First-principles data

Q: What does DFT-r2SCAN give for ordered ZnSnBiP0.5As0.5 in P1?
A: The shear modulus (Hill average) is 27.66 GPa, the Young's modulus (Hill average) is 70.28 GPa, the highest zone-centre vibration of the computed cell is 319.5 cm⁻¹, the energy of mixing from Zn2Sn2P3As and Zn2Sn2Bi3As in the C2 structure is 15.91 meV/atom, the Poisson's ratio (Hill average) is 0.271 and the longitudinal speed of sound in a polycrystal is 3.695 km/s.

Task: estimate the MACE-MPA-0 (machine-learned potential) result for MgHg5ZnTe7 in R3m.
Answer: shear modulus (Hill average) 14.32 GPa, Young's modulus (Hill average) 37.91 GPa, elastic constant C11 59.09 GPa, elastic constant C12 26.64 GPa, elastic constant C13 21.34 GPa and elastic constant C33 65.56 GPa

Task: estimate the PET-MAD-S 1.6 (machine-learned potential) result for Rb4BiAsSb4 in Fmm2 (remark: doubtful: it relaxed to a cell whose proportions differ from the given one's by over 8%).
Answer: shear modulus (Hill average) 5.67 GPa, Young's modulus (Hill average) 14.51 GPa, Poisson's ratio (Hill average) 0.280, longitudinal speed of sound in a polycrystal 2.093 km/s, transverse speed of sound in a polycrystal 1.156 km/s and elastic Debye temperature 109.0 K

Task: estimate the MACE-MPA-0 (machine-learned potential) result for Ba2SrZn2 in P-3m1.
Answer: shear modulus (Hill average) 10.73 GPa, Young's modulus (Hill average) 27.15 GPa, elastic constant C11 36.97 GPa, elastic constant C12 14.28 GPa, elastic constant C13 12.38 GPa and elastic constant C33 25.00 GPa

Q: What does PET-MAD-S 1.6 (machine-learned potential) give for ordered PbS0.2Se0.8 in C2/m?
A: The shear modulus (Hill average) is 22.96 GPa, the Young's modulus (Hill average) is 59.60 GPa, the Poisson's ratio (Hill average) is 0.298, the longitudinal speed of sound in a polycrystal is 3.171 km/s, the transverse speed of sound in a polycrystal is 1.702 km/s and the elastic Debye temperature is 184.2 K.

Q: What does PET-OMAD-S (machine-learned potential) give for AuAg2In in I4/mmm?
A: The shear modulus (Hill average) is 26.46 GPa, the Young's modulus (Hill average) is 73.10 GPa, the elastic constant C11 is 127.2 GPa, the elastic constant C12 is 96.36 GPa, the elastic constant C13 is 84.81 GPa and the elastic constant C33 is 137.4 GPa.

Q: What does MACE-MPA-0 (machine-learned potential) give for Mo3WIr2Ni2 in Fmm2?
A: The shear modulus (Hill average) is 119.4 GPa, the Young's modulus (Hill average) is 314.1 GPa, the highest zone-centre vibration of the computed cell is 192.5 cm⁻¹, the energy of mixing from Mo2IrNi and W2IrNi in the Pmmm structure is -0.178 meV/atom, the Poisson's ratio (Hill average) is 0.315 and the longitudinal speed of sound in a polycrystal is 5.556 km/s.

Q: What does PET-MAD-S 1.6 (machine-learned potential) give for AuSn2In in P4/mmm?
A: The shear modulus (Hill average) is 9.32 GPa, the Young's modulus (Hill average) is 26.63 GPa, the Poisson's ratio (Hill average) is 0.428, the longitudinal speed of sound in a polycrystal is 2.763 km/s, the transverse speed of sound in a polycrystal is 0.981 km/s and the elastic Debye temperature is 115.8 K.